Calculated properties

Task: estimate the r²SCAN result for Ir-193 Mossbauer data on Ir3Ni5 in P4/mmm.
Answer: average isomer shift relative to Ir metal 0.34 mm/s

Q: What does r²SCAN give for the 193Ir Mössbauer spectrum of skutterudite Sn3Ir2Se3 in R-3?
A: The average isomer shift relative to Ir metal is -0.72 mm/s.

Task: estimate the r²SCAN result for Ir-193 Mossbauer data on Ir6CaGe3Si in P-6m2.
Answer: average isomer shift relative to Ir metal -0.88 mm/s

Q: What does r²SCAN give for the 193Ir Mössbauer spectrum of FeRh15Ir4 in P4/mmm?
A: The average isomer shift relative to Ir metal is 0.68 mm/s.

Task: estimate the r²SCAN result for Ir-193 Mossbauer data on Al9Ir3Y2 in C2/c.
Answer: average isomer shift relative to Ir metal 0.40 mm/s

Task: estimate the r²SCAN result for Ir-193 Mossbauer data on Ir5Rh6Fe in Immm.
Answer: average isomer shift relative to Ir metal 0.53 mm/s

Q: What does r²SCAN give for Ir-193 Mossbauer data on Al16Ir9La2 in Immm?
A: The average isomer shift relative to Ir metal is 0.77 mm/s.

Task: estimate the r²SCAN result for Ir-193 Mossbauer data on Al2Ir3Sc in P4/mmm.
Answer: average isomer shift relative to Ir metal -0.03 mm/s

Task: estimate the r²SCAN result for Ir-193 Mossbauer data on Ir5TiSc2B2 in P4/mbm.
Answer: average isomer shift relative to Ir metal 0.38 mm/s

Task: estimate the r²SCAN result for Ir-193 Mossbauer data on Al2Ir2MnCrTi2 in P-4m2.
Answer: average isomer shift relative to Ir metal 0.93 mm/s

Q: What does r²SCAN give for Ir-193 Mossbauer data on InIr3Ti2 in P4/mmm?
A: The average isomer shift relative to Ir metal is 0.69 mm/s.

Q: What does r²SCAN give for the 193Ir Mössbauer spectrum of Y2MnIr3P4 in P-4m2?
A: The average isomer shift relative to Ir metal is 0.30 mm/s.

Q: What does r²SCAN give for the 193Ir Mössbauer spectrum of Ba4ScIr3O12 in R-3m?
A: The average isomer shift relative to Ir metal is -0.59 mm/s.

Task: estimate the r²SCAN result for Ir-193 Mossbauer data on Ga4ZnIr5 in P4/mmm.
Answer: average isomer shift relative to Ir metal -1.24 mm/s

Q: What does r²SCAN give for the 193Ir Mössbauer spectrum of Ti6Ir5Pd in C2/m?
A: The average isomer shift relative to Ir metal is 1.31 mm/s.

Q: What does r²SCAN give for Ir-193 Mossbauer data on Ga2Ir2CoCrTi2 in P-4m2?
A: The average isomer shift relative to Ir metal is 0.59 mm/s.

Q: What does r²SCAN give for Ir-193 Mossbauer data on Ir5Ti3 in Cmmm?
A: The average isomer shift relative to Ir metal is 0.81 mm/s.

Q: What does r²SCAN give for Ir-193 Mossbauer data on Ir6MnTi in P4/mmm?
A: The average isomer shift relative to Ir metal is 0.59 mm/s.

Q: What does r²SCAN give for the 193Ir Mössbauer spectrum of Ti5Ir6Zn in Immm?
A: The average isomer shift relative to Ir metal is 1.03 mm/s.

Task: estimate the r²SCAN result for Ir-193 Mossbauer data on ZnIr3Mg4 in I4/mmm.
Answer: average isomer shift relative to Ir metal -0.07 mm/s

Task: estimate the r²SCAN result for the 193Ir Mössbauer spectrum of CoRh6Ir5 in Immm.
Answer: average isomer shift relative to Ir metal 0.55 mm/s

Task: estimate the r²SCAN result for Ir-193 Mossbauer data on Ir3Ti2Ca in P4/mmm.
Answer: average isomer shift relative to Ir metal 1.26 mm/s

Task: estimate the r²SCAN result for Ir-193 Mossbauer data on Ir4TiCa2Ge3 in P-4m2.
Answer: average isomer shift relative to Ir metal 0.49 mm/s

Q: What does r²SCAN give for the 193Ir Mössbauer spectrum of Ir7Pt in Fm-3m?
A: The average isomer shift relative to Ir metal is -0.10 mm/s.